{"formula": "InGaTe2", "case": "sheet", "xc": "r2SCAN+D3(BJ)", "remark": "doubtful", "CBM depth below vacuum [eV]": 3.95}
{"formula": "Ta2S", "sg": "P4/nmm", "case": "2D slab, 1 monolayer", "xc": "OFR2", "density of states within about 0.2 eV of the Fermi energy [states/eV per atom]": 0.699}
{"formula": "(010)-oriented CsAsH2 surface", "sg": "Cm", "case": "slab thickness = 5.9 Å", "xc": "PBEsol", "E_surf [J m-2]": 0.16}
{"formula": "Al8Cu2PtNiEu4", "sg": "Cm", "xc": "PBEsol", "cell volume per atom [Å³/atom]": 19.3}
{"formula": "Y5Au2Sb", "sg": "I4/mcm", "case": "neutral Sb vacancy, 32-atom cell", "xc": "LDA", "density of states within about 0.4 eV of the Fermi energy [states/eV per atom]": 0.993}
{"formula": "Ni2Co2Ta7Zr", "sg": "Cmm2", "xc": "EAM (force field)", "Voigt–Reuss–Hill shear modulus [GPa]": 52.67, "VRH-averaged elastic modulus E [GPa]": 142.7, "highest zone-center phonon frequency of the computed cell [cm^-1]": 300.9, "mixing enthalpy with respect to Cmme Ta4CoNi and Cmme Zr4CoNi [meV/atom]": -34.56, "Poisson's ratio (Voigt–Reuss–Hill average)": 0.354, "aggregate compressional wave velocity VP [km s⁻¹]": 4.100}
{"formula": "Ba2Zn4InGe3", "sg": "P-4m2", "case": "neutral N interstitial, 30-atom cell, from the pure elements", "xc": "PBEsol", "formation energy E_f [eV]": 0.83}
{"formula": "Mo4W2Ta", "sg": "Cm", "xc": "PBEsol", "remark": "without LO-TO splitting", "ω_max(Γ) [cm^-1]": 270}
{"formula": "TiZrAs2TeSe", "sg": "Imm2", "xc": "r2SCAN", "density of states within about 0.4 eV of the Fermi energy [states/eV per atom]": 0.208, "mixing enthalpy with respect to Imm2 ZrTiAs2Te2 and Imm2 ZrTiAs2Se2 [meV/atom]": 28.41}
{"formula": "(010)-oriented RuTiO3 surface", "sg": "P21/m", "case": "slab thickness = 11.0 Å", "xc": "HSE06", "valence band maximum below the vacuum level [eV]": 4.76}
{"formula": "Mo3Si4", "sg": "I4/mmm", "case": "neutral Si vacancy (10-fold site), 35-atom cell, Mo-rich", "xc": "HSE06", "remark": "doubtful: it includes the strain energy of another functional's geometry", "formation energy E_f [eV]": 2.22}
{"formula": "tetragonal Fe2B", "sg": "I4/mcm", "case": "(101) surface, 6.4 Å film", "xc": "MS2", "net magnetization [μB/atom]": 1.55}
{"formula": "Al2GaInN4", "sg": "C2/m", "xc": "GW (G0W0 from HSE06)", "calculated largest energy gap near the Fermi level [eV]": 3.698, "calculated E_gap (HOMO-LUMO) [eV]": 3.698}
{"formula": "(100)-oriented SnLaSe surface", "sg": "I4/mmm", "case": "slab thickness = 8.4 Å", "xc": "mBEEF", "density of states within about 0.2 eV of the Fermi energy [states/eV per atom]": 0.529}
{"formula": "CuLuO2", "sg": "R-3m", "xc": "MS1", "remark": "doubtful", "direction-averaged hole mass mh (harmonic mean) [m0]": 2.966}
{"formula": "CdRbSbCl6", "sg": "P312", "xc": "LDA", "remark": "doubtful: it includes the strain energy of another functional's geometry", "enthalpy of formation [eV/atom]": -1.36}